First-principles data

Cs3Rb3Au2Br4 (space group C2/m, #12) / TASK (remark: doubtful) / CBM effective mass: 1.26 m₀
InGa5Al2Sb8 (space group R3m, #160) / hybrid DFT (HSE06) / calculated band gap: 0.55 eV
Ta3Au (space group P4/mmm, #123) / DFT (PBEsol) / ab-plane ρ × λ: 9.563 10⁻¹⁶ Ω m² / ρλ product along [001]: 8.996 10⁻¹⁶ Ω m²
PtPdSe4 (space group P21/c, #14), +4.5% biaxial strain in the (001) plane / rVV10 / strain energy: 28.75 meV atom⁻¹ / average in-plane stress (tensile positive): 3.743 GPa
zinc molybdate (space group P21/c, #14) / hybrid DFT (HSE06) / calculated smallest direct gap: 5.785 eV; vs lab value: ZnMoO4 (wolframite, P2/c): band gap = 3.22 eV
AgCd2AlS4 (space group I-42m, #121) / DD-r2SCANH / calculated band gap: 3.01 eV
BaSrAu4 (space group Immm, #71) / BEEF-vdW / formation energy per atom: -0.79 eV/atom
IrPdCuGa (space group F-43m) / DFT (PBEsol) / formation energy per atom: -0.32 eV/atom
Mg4SSe3 (space group Amm2, #38) / DFT (PBEsol) / formation energy per atom: -1.26 eV/atom
GaBr2I (space group C2/m, #12), at 2 GPa / r2SCAN+D3(BJ) / calculated smallest direct gap: 3.178 eV
IrAg2CuAl4 (space group P3m1, #156), +1.6% uniaxial strain along [11-20] / DFT (r2SCAN) (remark: without LO-TO splitting) / maximum zone-center phonon frequency (no LO-TO splitting): 376 1/cm
Mo2SSe2Te (space group Pm, #6) / DFT (LDA) / formation energy per atom: -0.71 eV/atom
Pb2AlTaO6 (space group Fm-3m, #225) / GAM / elastic stiffness coefficient c44: 108.8 GPa / isotropic Poisson ratio (VRH): 0.291 / speed of sound (longitudinal, polycrystalline): 5.302 km/s / S-wave velocity of the polycrystalline material: 2.880 km/s / Debye temperature derived from elastic moduli: 411.3 K
Sc6As2PSb3 (space group C2/m, #12) / MACE-MPA-0 (machine-learned potential) / lowest ω_opt(Γ) (< 0 if imaginary): 77.73 1/cm
Ga3AsS2 (space group Immm, #71) / MS-PBEl / formation energy per atom: -0.23 eV/atom
LaPdGaN (space group P4/nmm, #129) / DFT (PBEsol) / elastic stiffness coefficient c33: 227.2 GPa / elastic stiffness coefficient c44: 61.15 GPa / isotropic Poisson ratio (VRH): 0.321 / speed of sound (longitudinal, polycrystalline): 4.917 km/s / S-wave velocity of the polycrystalline material: 2.525 km/s / Debye temperature derived from elastic moduli: 326.5 K